formula	case	theory	substitutional energy [eV]
antiperovskite InNi3N	Zn substitutional on In (Zn_In), 1/8 substitution	optPBE-vdW	-0.29